Simulation summary

Within r²SCAN, RuSr2H6 in Fm-3m, no. 225 (window: 1600 2800) is found to have a frequency of the most intense Raman mode in the 1600–2800 cm⁻¹ range of 1786 cm⁻¹, a scattering efficiency S of the strongest band at Raman shifts from 1600 to 2800 cm⁻¹ of 323.9 10⁻⁹ per cm and steradian, a total Raman dS/dΩ (non-LO modes, 1600–2800 cm⁻¹) of 325.6 10⁻⁹ per cm and steradian, an area of the strongest Raman peak at 1600–2800 cm⁻¹ normalized to the total area above 50 cm⁻¹ (LO phonons omitted) of 30 % and a highest Γ-point phonon frequency without LO–TO splitting of 1786 cm⁻¹.